Simulation summary

an O vacancy near the SiO2/strained-Si0.75Ge0.25(001) interface, strain set by Si (0.9 Å into the Si0.75Ge0.25 from interface 1, total charge 0, reaction: Si-Si + HF → Si-F + H-Si) was studied in r2SCAN+rVV10 + transition-state theory with a kT/h prefactor (remark: one path at one site in one model; the reactants have a lower arrangement; not checked against measurements), where its log₁₀ of the forward reaction rate (s⁻¹) including zero-point energy at 125 °C equals 4.3 and its log₁₀ of the forward reaction rate (s⁻¹) including zero-point energy at 400 °C equals 8.1.

a Si_3≡C• defect near the interface of SiO2 on the polar faces of 4H-SiC (0.8 Å into the 4H-SiC from interface 2, the C face, (000-1), of 4H-SiC against SiO2, total charge 0, reaction: C• + HF → C-F + H) was studied in HSE06 + transition-state theory with a kT/h prefactor (remark: one path at one site in one model; not checked against measurements), where its log₁₀ of the forward reaction rate (s⁻¹) including zero-point energy at 125 °C equals -20.4, its log₁₀ of the forward reaction rate (s⁻¹) including zero-point energy at 400 °C equals -6.5, its log10 kr (s⁻¹, ZPE-corrected, T = 125 °C) equals 1.0 and its log10 kr (s⁻¹, ZPE-corrected, T = 400 °C) equals 6.1.

Within RPBE + transition-state theory with a kT/h prefactor, a threefold-coordinated Si atom (O_3≡Si•) near the interface of SiO2 on Si(001) (model 2) (2.6 Å into the amorphous SiO2 from interface 1, total charge 0, reaction: Si-H + HF → Si-F + H2) (remark: one path at one site in one model; not checked against measurements) is found to have a log₁₀ of the forward reaction rate (s⁻¹) including zero-point energy at 125 °C of -7.7, a log₁₀ of the forward reaction rate (s⁻¹) including zero-point energy at 400 °C of 1.0, a log10 kr (s⁻¹, ZPE-corrected, T = 125 °C) of -22.1 and a log10 kr (s⁻¹, ZPE-corrected, T = 400 °C) of -7.6.

a Si dangling bond (backed by one Ge, one O and one Si) near the interface of HfO2/SiO2 on Si0.75Ge0.25(001) strained to Si (0.6 Å into the Si0.75Ge0.25 from interface 1, the upper (001) face of Si0.75Ge0.25 against SiO2, total charge 0, reaction: Si• + H2S → Si-SH + H) was studied in r2SCAN + transition-state theory with a kT/h prefactor (remark: one path at one site in one model; the released atom ends up bonded, not free; more than one step, with one saddle converged; not checked against measurements), where its log₁₀ of the forward reaction rate (s⁻¹) including zero-point energy at 125 °C equals 8.7, its log₁₀ of the forward reaction rate (s⁻¹) including zero-point energy at 400 °C equals 10.7, its log10 kr (s⁻¹, ZPE-corrected, T = 125 °C) equals 7.9 and its log10 kr (s⁻¹, ZPE-corrected, T = 400 °C) equals 10.2.

an N DB with three Ga back bonds near the Si3N4/Al0.25Ga0.75N interfaces on the polar faces (0.9 Å into the Al0.25Ga0.75N from interface 2, the N face, (000-1), of Al0.25Ga0.75N against Si3N4, total charge 0, reaction: N-H + H′2 → N-H′ + HH′) was studied in HSE06 + transition-state theory with a kT/h prefactor (remark: one path at one site in one model; an end point may not be fully relaxed; more than one step, with one saddle converged; not checked against measurements), where its log₁₀ of the forward reaction rate (s⁻¹) including zero-point energy at 125 °C equals 2.7 and its log₁₀ of the forward reaction rate (s⁻¹) including zero-point energy at 400 °C equals 7.1.

Within HISS + transition-state theory with a kT/h prefactor, a Si dangling bond (backed by two Si and one O) near the interface of HfO2/SiO2 on Si(001) (0.6 Å into the Si from interface 1, the upper (001) face of Si against SiO2, total charge +1, reaction: Si-H + H on an anion → bare Si + H2) (remark: one path at one site in one model; the same calculation in HSE06 missed its lab check) is found to have a log₁₀ of the forward reaction rate (s⁻¹) including zero-point energy at 125 °C of 9.9, a log₁₀ of the forward reaction rate (s⁻¹) including zero-point energy at 400 °C of 11.3, a log10 kr (s⁻¹, ZPE-corrected, T = 125 °C) of 9.8 and a log10 kr (s⁻¹, ZPE-corrected, T = 400 °C) of 11.3.

an O vacancy near the interface of monoclinic HfO2(001) on amorphous SiO2 (0.2 Å into the monoclinic HfO2 from interface 1, total charge +2, reaction: H in the O vacancy + H on a nearby anion → the vacancy + H2) was studied in HSE06 + transition-state theory with a kT/h prefactor (remark: one path at one site in one model; the bonds that change differ from those named; may include a change elsewhere in the stack; more than one step, with one saddle converged; not checked against measurements), where its log₁₀ of the forward reaction rate (s⁻¹) including zero-point energy at 125 °C equals -17.3, its log₁₀ of the forward reaction rate (s⁻¹) including zero-point energy at 400 °C equals -4.7, its log10 kr (s⁻¹, ZPE-corrected, T = 125 °C) equals -41.0 and its log10 kr (s⁻¹, ZPE-corrected, T = 400 °C) equals -18.7.

Within HISS + transition-state theory with a kT/h prefactor, an N vacancy near the interface of Si2N2O on Si(001) (1.4 Å into the amorphous Si2N2O from interface 1, total charge +2, reaction: H in the N vacancy → the vacancy + H on a nearby anion) (remark: one path at one site in one model; not checked against measurements) is found to have a log₁₀ of the forward reaction rate (s⁻¹) including zero-point energy at 125 °C of -8.5 and a log₁₀ of the forward reaction rate (s⁻¹) including zero-point energy at 400 °C of 0.5.

V_O defect in the interface region of a-Hf0.5Zr0.5O2 on a-SiO2 (1.2 Å into the amorphous Hf0.5Zr0.5O2 from interface 1, total charge +1, reaction: H in the O vacancy → the vacancy + H on a nearby anion) was studied in r2SCAN + transition-state theory with a kT/h prefactor (remark: one path at one site in one model; not checked against measurements), where its log₁₀ of the forward reaction rate (s⁻¹) including zero-point energy at 125 °C equals -25.4, its log₁₀ of the forward reaction rate (s⁻¹) including zero-point energy at 400 °C equals -9.5, its log10 kr (s⁻¹, ZPE-corrected, T = 125 °C) equals 6.9 and its log10 kr (s⁻¹, ZPE-corrected, T = 400 °C) equals 9.6.

A Si dangling bond (backed by three Si, a centre of the Pb family) near the interface of Si4O5N2/Si(001) interface (0.9 Å into the Si from interface 1, total charge 0, reaction: Si-H + HF → Si-F + H2) was studied in RPBE + transition-state theory with a kT/h prefactor (remark: one path at one site in one model; the reactants have a lower arrangement; not checked against measurements), where its log₁₀ of the forward reaction rate (s⁻¹) including zero-point energy at 125 °C equals 0.3 and its log₁₀ of the forward reaction rate (s⁻¹) including zero-point energy at 400 °C equals 5.7.

an O vacancy near the interface of amorphous Al2O3 on bixbyite In2O3(001) (1.2 Å into the amorphous Al2O3 from interface 1, total charge +2, reaction: H in the O vacancy + H on a nearby anion → the vacancy + H2) was studied in HISS + transition-state theory with a kT/h prefactor (remark: one path at one site in one model; the reactants have a lower arrangement; not checked against measurements), where its log₁₀ of the forward reaction rate (s⁻¹) including zero-point energy at 125 °C equals 4.5 and its log₁₀ of the forward reaction rate (s⁻¹) including zero-point energy at 400 °C equals 8.1.

a regular Al-O bond near the interface of Al2O3 on As-terminated In0.5Ga0.5As(001) (1.0 Å into the amorphous Al2O3 from interface 1, the upper As-terminated (001) face of In0.5Ga0.5As against Al2O3, total charge 0, reaction: Al-O + H2O → Al-OH + H-O) was studied in r2SCAN + transition-state theory with a kT/h prefactor (remark: one path at one site in one model; the bonds that change differ from those named; the reactants have a lower arrangement; not checked against measurements), where its log₁₀ of the forward reaction rate (s⁻¹) including zero-point energy at 125 °C equals 1.8 and its log₁₀ of the forward reaction rate (s⁻¹) including zero-point energy at 400 °C equals 6.6.

a Si dangling bond (backed by three Si) near the interface of HfO2 on Si(001) (0.6 Å into the Si from interface 1, the upper (001) face of Si against HfO2, total charge 0, reaction: Si-H → bare Si + H in a nearby bond) was studied in HSE06 + transition-state theory with a kT/h prefactor (remark: one path at one site in one model; this method missed its lab check), where its log₁₀ of the forward reaction rate (s⁻¹) including zero-point energy at 125 °C equals -16.5 and its log₁₀ of the forward reaction rate (s⁻¹) including zero-point energy at 400 °C equals -4.3.

a regular In-O bond near the interface of amorphous SiO2 on amorphous InGaZnO4 (model 2) (0.2 Å into the amorphous SiO2 from interface 2, total charge 0, reaction: In-O + H2 → In-H + H-O) was studied in HSE06 + transition-state theory with a kT/h prefactor (remark: one path at one site in one model; may include a change elsewhere in the stack; not checked against measurements), where its log₁₀ of the forward reaction rate (s⁻¹) including zero-point energy at 125 °C equals -3.4, its log₁₀ of the forward reaction rate (s⁻¹) including zero-point energy at 400 °C equals 3.5, its log10 kr (s⁻¹, ZPE-corrected, T = 125 °C) equals 10.3 and its log10 kr (s⁻¹, ZPE-corrected, T = 400 °C) equals 11.6.

Within RPBE + transition-state theory with a kT/h prefactor, a Ga dangling bond (backed by three N) near the interface of SiO2 on the polar faces of GaN (0.7 Å into the GaN from interface 1, the Ga face, (0001), of GaN against SiO2, total charge 0, reaction: Ga• + H2O → Ga-OH + H) (remark: one path at one site in one model; the released atom ends up bonded, not free; more than one step, with one saddle converged; not checked against measurements) is found to have a log₁₀ of the forward reaction rate (s⁻¹) including zero-point energy at 125 °C of -5.0 and a log₁₀ of the forward reaction rate (s⁻¹) including zero-point energy at 400 °C of 2.6.

V_O defect in the interface region of a-HfO2 on a-In3GaZn2O8 (2.0 Å into the amorphous HfO2 from interface 1, total charge +2, reaction: H in the O vacancy + H on a nearby anion → the vacancy + H2) was studied in r2SCAN + transition-state theory with a kT/h prefactor (remark: one path at one site in one model; not checked against measurements), where its log₁₀ of the forward reaction rate (s⁻¹) including zero-point energy at 125 °C equals 7.7, its log₁₀ of the forward reaction rate (s⁻¹) including zero-point energy at 400 °C equals 10.1, its log10 kr (s⁻¹, ZPE-corrected, T = 125 °C) equals 10.2 and its log10 kr (s⁻¹, ZPE-corrected, T = 400 °C) equals 11.5.